{"formula": "dissociation of adsorbed SiH2 into adsorbed SiH and H on Mo(111)", "xc": "r2SCAN+rVV10//rev-vdW-DF2", "remark": "the same calculation in rev-vdW-DF2 missed its lab check", "barrier height from the adsorbed reactant to the transition state [eV]": 0.09}
{"formula": "zinc oxide (ZnO)", "case": "point defect Si_Zn, charge state +2, free-carrier scattering neglected, defect concentration 1 × 10²⁰ cm⁻³", "xc": "HSE06 (partly with r2SCAN force constants) + T-matrix and Boltzmann transport", "remark": "the same calculation in r2SCAN missed its lab check on dopants that give free carriers; the defect's scattering is probably a little low", "average defect scattering rate of 1.5 THz phonons from the force-constant difference alone [ns⁻¹]": 1.3, "average defect scattering rate of 2 THz phonons from the force-constant difference alone [ns⁻¹]": 4.7, "average defect scattering rate of 3 THz phonons from the force-constant difference alone [ns⁻¹]": 72, "average defect scattering rate of 4 THz phonons from the force-constant difference alone [ns⁻¹]": 87}
{"formula": "process MnOBr2(g) + e⁻ → MnOBr⁺(g, rearranged) + Br(g) + 2e⁻", "xc": "PBE0-D3(BJ)//ωB97X-D3(BJ)", "remark": "not checked against measurements", "thermochemical onset at 0 K [eV]": 11.82}
{"formula": "gaseous CrCl2", "xc": "ωB97M-V//PBE0-D3(BJ)", "ground-state spin multiplicity (2S+1)": 5}
{"formula": "Tm-doped m-Hf0.5Zr0.5O2 (P21/c), 18.8 cat% Tm, with 4.69% compensating O vacancies", "case": "fully relaxed Hf13Zr13Tm6O61 supercell, one special quasi-random structure", "xc": "LDA", "remark": "not checked against measurements; 4f levels left out", "calculated energy band gap (counting any defect levels) [eV]": 3.55}
{"formula": "initially bare GaN(10-10) surface at HF coverage of 9.1 nm⁻²", "case": "removal of one surface atom as NH3(g), in-plane supercell area: 0.99 nm2", "xc": "RPBE//r2SCAN+rVV10", "remark": "not checked against measurements; a rebuilt layer, which a real surface needn't reach; an upper bound", "E_removal (easiest site found, any ligands from the surface) [eV]": 1.34}
{"formula": "amorphous In-Ga-Zn oxide (In:Ga:Zn = 5:1:3)", "case": "In atom (bonded to 6 O at 2.12 to 2.35 Å), defect-free, quenched sample 1", "xc": "LAK on r2SCAN geometries", "remark": "such values missed their lab check, which had only other elements; a learned potential made the glass", "¹¹⁵In nuclear quadrupole coupling constant (C_Q) [MHz]": -147}
{"formula": "theta-CuAl2", "sg": "I4/mcm", "case": "Cr on Al's site", "xc": "GGA-PBEsol", "remark": "not checked against measurements", "formation energy change ΔE_form for a -1.5% hydrostatic change in cell volume [meV]": -35, "formation energy change ΔE_form for a +1.5% hydrostatic change in cell volume [meV]": 33, "E_f(ε) − E_f(0) for biaxial strain ε = -2% in the (001) plane [meV]": -15, "E_f(ε) − E_f(0) for biaxial strain ε = +2% in the (001) plane [meV]": -32, "change in defect formation energy at -1% strain under uniaxial stress along [100] [meV]": -3, "change in defect formation energy at +1% strain under uniaxial stress along [100] [meV]": -4}
{"formula": "amorphous SiO2 surface with OH at an areal density of 4.1 nm⁻²", "case": "O atom (in C8H20HfO4; bonded to C and Hf; one of 3 alike) of reacted Hf(OEt)4 (split into C6H15HfO3 (on O) and C2H5O (on Si)), surface coverage 0.34 nm⁻²", "xc": "r2SCAN+rVV10", "remark": "one small patch, and a learned potential made the glass; the surface is metastable, as it has a lower form; other products may be lower", "length of the O–C bond [Å]": 1.41, "length of the O–Hf bond [Å]": 1.91, "z coordinate relative to the highest non-hydrogen atom of the slab without adsorbate [Å]": 1.2}
{"formula": "surface step Ru(CH2CHCH2)2* + O* → Ru(CH2CHCH2)(CH2CCH2)* + OH* on the (0001) face of ruthenium", "xc": "optB88-vdW//rev-vdW-DF2", "remark": "this method puts whole depositions too far uphill", "ΔrE for separately adsorbed species [eV]": 0.37}
{"formula": "the reaction SiCl3F* → SiCl3* + F* on Si-terminated NiSi2(111)", "xc": "optB88-vdW//rev-vdW-DF2", "remark": "the same calculation in rev-vdW-DF2 missed its lab check; only an estimate, as no saddle converged", "barrier height from the adsorbed reactant to the transition state [eV]": 0.80, "transition-state energy relative to the gas-phase reactant [eV]": 0.31}
{"formula": "Si-terminated fluorite CoSi2(100) roughened by 0.5 monolayer of its own atoms on random lattice sites", "case": "configurational average (2 samples), supercell area A = 113 Å²", "xc": "r2SCAN + Boltzmann transport", "remark": "this method missed its lab check on pure metals; the bare face reconstructs in this cell", "diffuse scattering fraction 1 - p (0 for specular scattering)": 0.726, "resistivity size-effect coefficient per surface, Δρ × t, thick-film limit [μΩ cm nm]": 11.89}
{"formula": "Ge(001)-(2×1) with all other surface sites capped by H", "case": "reaction B(CH3)3(g) → B(CH3)2* + CH3* (dissociative adsorption) at the two atoms of one dimer (bare Ge and bare Ge), 2.56 nm² simulation cell", "xc": "HSE06-D3(BJ)//r2SCAN+rVV10 with a ωB97M-V cluster correction", "remark": "r2SCAN+rVV10 missed its lab check on barriers", "barrier height referenced to the adsorbed state [eV]": 0.51, "ΔETS with reactants at infinite separation as reference [eV]": 0.01, "reverse activation energy [eV]": 1.48, "overall energy barrier (largest rise from any state to a later one) [eV]": 0.51}
{"formula": "reaction Ir(cod)Cp(g) + 13/2 N2H4(g) → Ir(s) + 13 HCN(g) + 15 H2(g)", "case": "cod: 1,5-cyclooctadiene", "xc": "RPBE//rev-vdW-DF2", "remark": "this method missed its lab check, putting depositions too far uphill", "electronic energy of reaction [eV]": 12.34, "free energy of reaction, ΔGr, at 200 °C and a partial pressure of 1 bar for each gas [eV]": -5.81, "free energy of reaction, ΔGr, at 300 °C and a partial pressure of 1 bar for each gas [eV]": -8.73, "free energy of reaction, ΔGr, at 400 °C and a partial pressure of 1 bar for each gas [eV]": -11.70}
{"formula": "Hf0.5Zr0.5O2:Ce (Pca2₁, Ce on 6.25% of cation sites)", "case": "(111)-oriented film at +2% biaxial strain, single Hf15Zr15Ce2O64 special quasirandom structure", "xc": "r2SCAN+rVV10", "effective coordination number of oxygen": 3.3, "mean bond length at O sites [Å]": 2.156}
{"formula": "layered hexagonal (held flat) Zn0.67Mg0.33O with Y on 4.17% of the cation sites and compensating vacancies on 2.08% of the cation sites", "case": "stress-free, one quasi-random Zn29Mg16Y2O48 cell", "xc": "r²SCAN", "remark": "not checked against measurements", "energy relative to the wurtzite phase [meV per formula unit]": 29.4}
{"formula": "TaC(001)/m-HfO2(001)/TaC(001) stack with an interstitial F", "case": "d = 2.3 Å from the electrode's outermost plane, interface 1, 7.5×10¹³ cm^-2", "xc": "r²SCAN", "remark": "one site in one model; not checked against measurements", "formation energy with the electron reservoir at the electrode Fermi level and F2 molecules as the atomic reservoir [eV]": -4.59}
{"formula": "oxygen vacancy occupied by one hydrogen atom in amorphous InGaZnO4 (quench rate 3 K/ps)", "xc": "HSE", "remark": "a learned potential made the glass; not checked against measurements", "σ(ΔE) over sites per H for vacancy filling from H2(g), q_empty = 0, q_filled = +1, EF = E_CBM [eV]": 0.38, "σ(ΔE) over sites per H for vacancy filling from H2(g), q_empty = +2, q_filled = +1, EF = E_CBM [eV]": 0.62}
{"formula": "the Σ75 (7-51)[11-2] symmetric tilt grain boundary in CsCl-type NiAl", "xc": "PBEsol + Landauer transport", "remark": "the same calculation in r2SCAN missed its lab check on pure metals' clean boundaries; may depend on the cell's size", "resistance-area product [fΩ m²]": 0.592, "electron reflection coefficient R (mean) [%]": 38.0, "area-normalized Landauer conductance [×10¹⁵ S/m²]": 0.6422}
{"formula": "bare W(110)", "case": "reaction Hf(NEtMe)4 → C12H31HfN4* + H* (by C-H scission; Hf(NEtMe)4 = tetrakis(ethylmethylamido)hafnium) at a full inhibitor layer of ethanol (bound by EtOH → C2H5O* + ½ H2; 6.7 per nm²), 1.48 nm² cell, gas at 10 Pa", "xc": "transition-state theory on optB88-vdW//r2SCAN+rVV10", "remark": "not checked against measurements; an unconfirmed saddle; the inhibitors move aside, over an unknown barrier; with estimated vibrations", "kB T² d ln k/dT for the reaction from the adsorbed state at 250 °C [eV]": 2.50, "base-10 logarithm of the unimolecular rate constant from the adsorbed state in s⁻¹ at 250 °C": -14.6, "log10 of the rate constant of the reverse reaction in s⁻¹ at 250 °C": 2.3, "decadic logarithm of the reaction probability per incident molecule at 250 °C": -26.5}
{"formula": "clean Cu(111)", "case": "tetrakis(dimethylamido)zirconium adsorbed on a full inhibitor layer of acetylacetone (enol) (bound by Hacac → C5H7O2* + ½ H2; 2.7 per nm²), less one molecule per cell,, surface cell area 1.48 nm², p = 10 Pa", "xc": "transition-state theory on rev-vdW-DF2//r2SCAN+rVV10", "remark": "not checked against measurements; the inhibitors move aside, over an unknown barrier; with estimated vibrations", "log10 θeq of the intact molecule at 250 °C, neglecting reactions": -13.6}
{"formula": "Pt(111)/w-AlN(0001)/Pt(111) capacitor in short circuit", "case": "16-cation-layer film, fcc Pt electrodes strained to the film's lattice, monodomain, sharp interfaces", "xc": "PBEsol with a finer k-mesh on r2SCAN+rVV10 geometries", "remark": "the same calculation in r2SCAN+rVV10 missed its lab check; an electrode reconstructed; includes any change in the interface's bonding", "n-type Schottky barrier for P away from the electrode relative to P toward it [eV]": -0.01}
{"formula": "beta-silicon nitride", "case": "C_N–V_N pair, charge +1, spin 1/2, on the N site with 3 Si at a mean 1.74 Å and the N site with 3 Si at a mean 1.74 Å, about C1 symmetry, nucleus: N with 3 Si at 1.73 to 1.74 Å, 2.89 Å from the atom with the most spin", "xc": "DD-PBE0 on HSE06 geometries", "remark": "this charge is never the stable one", "¹⁴N Fermi contact hyperfine constant [MHz]": 4.34, "b(¹⁴N) in A∥ = a + 2b [MHz]": 1.14, "¹⁴N nuclear quadrupole coupling constant [MHz]": -2.29, "net unpaired spin inside the atomic Voronoi polyhedron [electrons]": 0.020}
{"formula": "RP Ba3Ti2O7", "case": "stress-free, space group Fmm2", "xc": "r2SCAN+rVV10", "remark": "not checked against measurements", "average distance from Ba to its bonded neighbors [Å]": 2.802, "d_min of Ba bonds [Å]": 2.736, "Ba effective coordination number": 9.9, "maximum Ba displacement from the ideal position [Å]": 0.07, "average distance from Ti to its bonded neighbors [Å]": 1.972, "d_min of Ti bonds [Å]": 1.900}